First-principles data

When In2Cu5Au (I4/mmm) is calculated with MACE-MPA-0 (machine-learned potential), the volume per atom is 15.2 Å3/atom. We ran DFT (PBEsol) on HfFe4Si3 (P4/mmm) and found that its volume per atom is 11.3 Å3/atom. We ran PET-OMat-S (machine-learned potential) on PdNi2Ge4 (R-3m) and found that its volume per atom is 15.6 Å3/atom. We ran SG4 on MgCdZn3S5 (R3m) and found that its volume per atom is 20.9 Å3/atom. When InMg2 (Immm) is calculated with r2SCAN meta-GGA, the volume per atom is 22.6 Å3/atom. When Au3AsTe4 (I-42m) is calculated with DFT (PBEsol), the volume per atom is 30.0 Å3/atom. When stannite SnCdCu2S4 (I-42m) is calculated with HSE06 hybrid DFT, the volume per atom is 21.5 Å3/atom. We ran DFT (PBEsol) on In2ZnCu2Se4S (Cm) and found that its volume per atom is 23.0 Å3/atom.